InAl3As4 [P-43m], La dopant on an In site (LaIn), alloy with an ordered atomic arrangement / HSE06 / distance from the La atom to its nearest neighbour, As (charge 0) 2.84 Å / displacement of the La atom from the lattice site (charge 0) 0.06 Å
fluorinated anatase TiO2(101), with 5.2 terminal F and 5.2 bridging F per nm², after replacing 0.9 O per nm² by 2 F each, 1.16 nm² cell / RPBE//r²SCAN+rVV10 (remark: a rebuilt layer, which a real surface needn't reach) / shift of the vacuum level from the unmodified surface (against the potential deep in the slab) -0.25 eV
wurtzite GaN [P63mc], Fe on Ga's site next to Mg on Ga's site, charge 0, Cs symmetry, local vibrational mode: the 2nd highest of 3, in a phonon gap / r2SCAN (remark: its lab check passed, but had no case like this) / harmonic wavenumber 371 cm-1 / harmonic wavenumber (²⁶Mg in place of ²⁴Mg at the defect's Mg) 365 cm-1
amorphous In-Zn-O with In:Zn = 1:2, O atom (bonded to 2 In and 2 Zn at 2.02 to 2.15 Å), quenched, defect-free, sample ID 5 / r²SCAN with semicore states (remark: such values missed their lab check; a learned potential made the glass) / quadrupole coupling C_Q of ¹⁷O -2.17 MHz
aqueous cleavage of the Si-Cl bond of Si(SiH3)3-Cl (a cluster model of silicon after a halogen's etch) by HO2⁻ (keeping its O-O bond), 3 extra explicit H2O, [etchant] = 1 M, associative alternative to the lowest pathway found / r²SCAN-D4/SMD//B3LYP-D4 (remark: this method missed its lab check; rough, as a constrained structure stands in for a saddle) / Gibbs energy barrier at 25 °C (largest rise from the reactants or any minimum reached first) 26.1 kJ/mol
extra Ta atom in organosilicate glass (SiCOH) with CH2 as a quarter of its bridges, q = +1, mean over supercells / r2SCAN (remark: the glass is a bond-switching model; an electronic state is unsure; a saddle is unconfirmed) / Bader charge of Ta (at the transition state of migration) 1.73 e / net spin moment (at the transition state of migration) 0.7 μB / distance from Ta to its nearest atom (at the transition state of migration) 1.79 Å / strain energy of the glass (at the transition state of migration) 8.86 eV
Pbcn-phase Hf0.5Zr0.5O2 with Y and Ta substituting 6.25% and 6.25% of the cations, respectively, in-plane lattice fixed to the polar phase's (001) plane at -2% biaxial strain, most stable orientation of this phase, one Hf14Zr14Y2Ta2O64 special quasirandom structure / PBEsol (remark: not checked against measurements) / energy relative to the polar Pca21 film 44.3 meV per formula unit
CH3CH2NHCH3 on Co/Si-terminated CoSi2(110) / r²SCAN+rVV10//rev-vdW-DF2 (remark: the same calculation in rev-vdW-DF2 missed its lab check) / adsorption energy (negative if bound) -1.36 eV / formation energy (against CH4(g), NH3(g) and H2(g)) 1.37 eV
Mo3Si [Pm-3n], Zn on Mo's site / optB86b-vdW on r²SCAN geometries (remark: not checked against measurements) / solution energy (against bulk Zn and bulk Mo) 1.89 eV
a C dangling bond (backed by three C, a C on a Si site of the top layer) with added NH2 near the interface of SiO2 on the polar faces of 4H-SiC (model 4), 1.1 Å into the 4H-SiC from interface 1, the Si face, (0001), of 4H-SiC against SiO2 / HSE06 (remark: one site in one model; the defect moves or rebonds away from this site; its depth differs with its charge) / net spin moment (charge state +1) 1 μB / largest Hirshfeld spin of one atom, on C (charge state +1) 0.57 μB
first intermediate in the aqueous cleavage of the Si-O bond of Si(C6H5)(OH)2-OSiH3 (a cluster model of a low-k film or a silane's monolayer) by H3PO4, 3 further explicit waters, etchant at 1 mol/L, associative path; at this point: adduct / B3LYP-D4/C-PCM / Si-O distance (bond to the leaving group) 1.737 Å
the aqueous cleavage of the Si-Ge bond of SiH(GeH3)(OH)-GeH3 (a cluster model of SiGe) by F⁻ with NH4⁺, 3 further explicit waters, etchant at 1 mol/L, its parts already together, associative path / ωB97M-V/C-PCM//B3LYP-D4 (remark: this method missed its lab check) / Gibbs energy of the reactant complex relative to the separated reactants (25 °C) 22.2 kJ/mol / Gibbs energy of the first intermediate relative to the separated reactants (adduct, 25 °C) 28.8 kJ/mol / Gibbs energy of the second transition state relative to the separated reactants (Si-Ge breaks, 25 °C) 43.8 kJ/mol / Gibbs energy of the second intermediate relative to the separated reactants (with the bond broken and a new group on the center, 25 °C) 26.8 kJ/mol / Gibbs energy of the third transition state relative to the separated reactants (H transfer, 25 °C) 27.3 kJ/mol / Gibbs energy of the product complex relative to the separated reactants (25 °C) -54.3 kJ/mol
fluorinated Ia-3 Y2O3(111) carrying 9.3 F per square nanometre, etch step *YF2 + *O + HF(g) + HF(g) → *YF2-F + *O-H + HF(g) (HF splitting its H-F bond over YF2 and O, with a second HF as the proton's relay), Y site with starting neighbours O 2.20, O 2.22, O 2.28, O 2.33, F 2.29, F 2.38 Å, cell area 1.94 nm² / r²SCAN+rVV10 (remark: not checked against measurements; no saddle was found; the barrier from the intact adsorbed state is unknown; the surface has many forms, and lower ones may exist) / activation barrier (from the start of the path) 0.00 eV / overall barrier (largest rise from any state to a later one, desorption included) 0.82 eV
Pbcn-phase HfO2 with Si and Sn substituting 6.25% and 6.25% of the cations, respectively, unstressed, disorder represented by a single Hf28Si2Sn2O64 quasirandom cell / PBEsol (remark: not checked against measurements; the polar phase is strongly distorted) / energy relative to the polar Pca21 phase 8.5 meV per formula unit
GaAs (gallium monoarsenide), Mg-Si pair (MgGa–SiGa), charge 0, Cs symmetry, local vibrational mode: the 3rd highest of 6 / HSE06 at r²SCAN's lattice / harmonic wavenumber (64-site cell, one k-point) 379 cm-1
added yttrium atom in amorphous silicon oxycarbide with 9% C and no H, averaged over the lowest-energy site in each cell / r2SCAN (remark: not checked against measurements; the glass is a bond-switching model) / transition level above valence band (+1/0) 3.68 eV
thermal ALD of Co on Co(0001) from Co(acac)2, then AlH3(N(CH3)3), doses: 10 Pa for 2 s then 100 Pa for 10 s, with 5 s purges, acac: acetylacetonate / a mean-field microkinetic model on r²SCAN+rVV10//rev-vdW-DF2 (worse than guessing on published processes) (remark: this model missed its lab check; the model has no sink for the precursor's carbon, so any that stays limits growth; the precursor may be bound too weakly, as this method favours another spin; saturation is unsure, as dense layers rebuild the surface; the cycles deposit an excess of the co-reactant's metal, off the film's composition, with solid CoAl favoured; the co-reactant alone keeps depositing its own metal) / net Co growth per cycle (300 °C) 0.77 atoms/nm²
amorphous In-Ga oxide (In:Ga = 1:5), O atom (bonded to 1 In and 2 Ga; 2.64 Å from the defect) at an O vacancy (charge 0; the missing O was bonded to 1 In and 2 Ga; nearest metals In at 1.8 Å, Ga at 1.8 Å, Ga at 3.0 Å, Ga at 3.1 Å and Ga at 3.5 Å) / r2SCAN (remark: not checked against measurements; a learned potential made the glass; with the core hole its sign may differ) / initial-state O 1s binding-energy shift (relative to its element's mean in the defect-free film) 0.26 eV / initial-state O 1s binding-energy shift (relative to the same atom without the defect) 0.27 eV
bare tantalum (110) substrate, band of the bend of CH bonded to two C and two Ta (mixed with the C-C stretch of CH bonded to two C and two Ta; the 6th highest in wavenumber of 9 such; 3 modes per cell) at the reacting site after the step RuCp2 → Ru(C5H5)* + C5H5*, 1.2 nm² per periodic cell / PBEsol (remark: not checked against measurements; the product may have lower forms) / infrared intensity (per cell, field normal to the surface) 1.7 km/mol
reaction Rh(EtCp)(chd)* + O* → Rh(EtCp)* + cyclo[CH(O)CHCH2CH2CHCH]* on Rh(100), chd: 1,3-cyclohexadiene / r²SCAN+rVV10//rev-vdW-DF2 (remark: this method puts whole depositions too far uphill) / reaction energy (each species adsorbed separately) -2.18 eV
ferroelectric orthorhombic hafnium dioxide, Sr-Ti pair (SrHf–TiHf), ground-state configuration in each charge state / HSE06 (remark: the pair may not be bound; not checked against measurements) / relaxation volume (charge -4, Fermi level at the valence band top) 19.7 Å³ / relaxation volume (charge -4, Fermi level at the conduction band bottom) 14.1 Å³
Ge [Fd-3m], ordered alloy with Sn on 1 of 16 Ge sites, neutral Ge15Sn cell of symmetry F-43m, in shear on (111) along [11-2], other stresses relaxed / RPBE (remark: not checked against measurements; earlier instabilities weren't tested) / ideal shear strength (first peak of the true stress) 4.45 GPa / engineering shear strain at the peak stress 22.8 % / change in the ideal shear strength from the pure host's -10.0 %
monoclinic gallia, P dopant on an O site (PO), O site with 3 Ga ligands, mean bond length 1.91 Å, net spin moment 0 μB when the charge is +3 and 1 μB when it is +2, metastable geometry at charge +3 / HISS (remark: it has rearranged away from the named sites; one charge is never the lowest (negative U); one vibration describes it poorly; such values missed their lab check) / Huang Rhys factor (charge +3, from the geometry of charge +2) 38 / effective phonon energy (charge +3, along the +3/+2 configuration coordinate) 70 meV / effective phonon energy (charge +2, along the +3/+2 configuration coordinate) 37 meV
W_6 on clean NiAl(110), prior to any reaction with the substrate / RPBE (remark: the same calculation in r2SCAN+rVV10 missed its lab check; a larger cell may hold a lower, longer shape) / energy of the heaped or upright form less the flat-lying form -0.03 eV
La replacing Al near the interface of an amorphous Al2O3 layer on amorphous InGa3Zn2O8, at a depth of 0.4 Å in amorphous InGa3Zn2O8 from interface 1, 5-fold coordinated by O / HSE06 (remark: one site in one model) / net spin moment (charge state +2) 0.00 μB / length of the La atom's shortest bond, to O (charge state +2) 2.230 Å / intrinsic atomic orbital (IAO) charge of the La atom (charge state +2) 1.18 e
amorphous Ga-Zn-O with Ga:Zn = 1:2, O atom (bonded to 1 Ga and 3 Zn; 2.86 Å from the defect) at an O vacancy with one H 3.9 Å away (charge -1; as H on metal; the missing O was bonded to 1 Ga and 3 Zn; the metals nearest to the vacant site are Zn at 1.5 Å, Zn at 1.6 Å, Zn at 1.8 Å, Zn at 2.0 Å and Zn at 3.3 Å) / LAK on r²SCAN geometries (remark: such values missed their lab check; a learned potential made the glass; metals trap two of the electrons, and in HSE06 such forms are almost never as stable as charge +1) / quadrupole coupling C_Q of ¹⁷O 3.72 MHz
a-In–Ga–Zn–O with cation ratio In:Ga:Zn = 1:1:2, Zn atom (neighbours O at 1.84, 1.85 and 1.99 Å; nearest metal Ga at 2.96 Å; 2.58 Å from the defect) at an O vacancy (charge +2; the missing O was bonded to 2 Ga and 1 Zn; nearest metals Zn at 2.6 Å, Ga at 2.9 Å, Ga at 3.0 Å, Zn at 3.1 Å and Zn at 3.2 Å) / r2SCAN (remark: such values missed their lab check; a learned potential made the glass; includes a lasting rearrangement of the glass) / quadrupole coupling C_Q of ⁶⁷Zn 50.6 MHz / field-gradient asymmetry η 0.64
amorphous In-Ga-Zn oxide (In:Ga:Zn = 4:2:3), O atom (neighbours Zn at 1.96 Å (which has 3 O), Zn at 2.00 Å (4 O), In at 2.16 Å (5 O), In at 2.20 Å (4 O); 2.58 Å from the defect) at an O vacancy (charge 0; the missing O was bonded to 2 In and 1 Zn; nearest metals In at 1.8 Å, Zn at 2.0 Å, In at 2.1 Å, In at 3.5 Å and Ga at 3.5 Å) / r²SCAN with a full core hole (remark: such values missed their lab check; a learned potential made the glass) / shift of the onset of the O K-edge absorption (relative to the same atom without the defect) 0.18 eV / shift of the centroid of the O K-edge absorption (relative to the same atom without the defect) -0.05 eV
gaseous Mg(tBu)2, name: bis(tert-butyl)magnesium / ωB97M-V//ωB97X-D3(BJ) / change in the cation's energy on relaxing from the neutral's geometry -0.43 eV
amorphous Al2O3 surface with OH at an areal density of 7.2 nm⁻², Ru atom (in a molecule with no bond to the surface; bonded to 7 C) of intact adsorbed tricarbonyl(1,3-cyclohexadiene)ruthenium, adsorbed at a surface density of 0.90 × 10¹⁴ per cm² / PBEsol ΔSCF on r²SCAN+rVV10 geometries (remark: not checked against measurements; one small patch, and a learned potential made the glass; the surface is metastable, as it has a lower form; less sure for a transition metal in a compound) / core-level Ru 3d5/2 binding-energy shift (relative to Ru bonded to 7 C in gaseous Ru(chd)(CO)3) -0.25 eV
gaseous SeMe2, name: dimethylselenium / binary-encounter-Bethe (BEB) theory on G0W0 levels//ωB97X-D3(BJ) (remark: this method missed its lab check) / peak total electron-impact ionization cross section 11.2 Å²
InGaZnO4 [P2/m], Zn on Ga's site next to a vacancy of Ga, with its cations ordered, net spin 2 μB at charge 0 and 1 μB at charge -1 / HSE06 (remark: the carrier changes its orbital on the way; one vibration describes it poorly; such barriers missed their lab check, and real ones can be far lower) / classical capture barrier from the configuration-coordinate curves (electron capture at charge 0) 0.02 eV / Marcus capture barrier (electron capture at charge 0) 0.00 eV / Marcus capture barrier (hole capture at charge -1) 0.00 eV